Computed values

When the band of the bend of GeH bonded to three Si (2 modes per cell) at the reacting site before the step Cl* + H* → HCl(g) (at two bonded surface atoms (Si-Cl and Ge-H)) on otherwise H-terminated Si(110) (1.3 nm² surface cell) is calculated with rev-vdW-DF2, the intensity-weighted mean harmonic frequency is 560 1/cm. We ran r²SCAN+rVV10 on a gain peak (mostly the O-H stretch of hydrogen-bonded OH bonded to Si; the 2nd highest in wavenumber of 3 such) in the infrared difference spectrum (after less before, reacting groups only, field normal to the surface, 20 cm-1 line width) of the step O-H* + Si(nPr)(OMe)3 → O-Si(nPr)(OMe)2* + MeOH on OH-terminated α-cristobalite SiO2(101) with 4.9 single Si-OH groups per nm² (1.6 nm² surface cell) (remark: such values missed their lab check in r2SCAN+rVV10; the product may have lower forms) and found that its harmonic vibrational wavenumber ν̃ is 3547 1/cm.